inverse perovskite La3InN, point defect C(N), 25% C-doped by GGA-PBEsol => electronic density of states near the Fermi level (within about 0.4 eV) 0.602 states/eV per atom
NpSe in Fm-3m by GGA-PBEsol => lattice constant a 5.689 Å, calculated density 11.40 g/cc, avg. NN distance rNN 2.845 Å, shortest interatomic distance 2.845 Å; vs observed: a = 5.805 Å (NaCl type, 298 K)
GdPdIn in P-62m, (10-10)-oriented surface, 13.1 Å thick film by GGA-PBEsol => electronic density of states near the Fermi level (within about 0.2 eV) 0.951 states/eV per atom, degree of spin polarisation around EF -18.10 %, maximum local spin moment 7.016 μ_B
CsNaPbF6 in P312 by SevenNet-0 (machine-learned potential) => heat of formation -2.39 eV atom⁻¹
VRh3 in Pm-3m, point defect Zr(V), 1-in-8 replacement by PET-OMat-S (machine-learned potential) => ΔE_sub -1.11 eV
Ba5CrN5 in C2/m, point defect Na(Ba) (site 2 of 4), 1-in-20 replacement by r2SCANh => net spin magnetic moment per cell 1 μ_B, maximum local spin moment 0.013 μ_B
YScSe2 in R3m, (11-20)-oriented surface, 5.7 Å thick film by r2SCAN+SOC => E_vac − EF 3.09 eV
Mg3Ir3ZnGa2 in P-62m, point defect Pt(Ir), 1-in-9 replacement by GGA-PBEsol => ΔE_sub -0.60 eV
CaPt3Si in I4mm, (100)-oriented surface, 6.0 Å thick film by r²SCAN => E_vac − EF 4.13 eV
Hf2RuRh in P4/mmm, (110) surface, 4.5 Å film by DFT-LDA => E_vac − EF 4.31 eV
Pd8SbP2 in C2/m, (100)-oriented surface, 3.5 Å thick film by HSE (remark: doubtful: the k-mesh, or the interpolation on it, may be too coarse) => E_vac − EF 4.74 eV
UIrSn in P-62m, neutral Ir-on-U antisite, 27-atom cell by r²SCAN => electronic density of states near the Fermi level (within about 0.4 eV) 0.827 states/eV per atom, degree of spin polarisation around EF 47.19 %, net spin magnetic moment per cell 15.75 μ_B, maximum local spin moment 2.065 μ_B
RbH2SeI in Pmma, point defect Cl(I), 25% Cl-doped by GGA-PBEsol => calculated widest band gap in the vicinity of the Fermi level 3.416 eV, calculated energy gap between occupied and unoccupied states 3.416 eV
ordered Cd2Zr0.75Ti0.25O4 in P2 by GGA-PBEsol => electron effective mass m* 0.35 m_0
YScIrNi in F-43m by v2-sregTM => electronic density of states near the Fermi level (within about 0.2 eV) 0.549 states/eV per atom, Fermi velocity averaged over the Fermi surface 5.733 10⁵ m/s
AgBF4 in Cmcm, point defect O(F) (site 1 of 2), 1-in-24 replacement by HSE => calculated widest band gap in the vicinity of the Fermi level 2.962 eV, calculated energy gap between occupied and unoccupied states 1.970 eV, net spin magnetic moment per cell 1 μ_B, maximum local spin moment 0.402 μ_B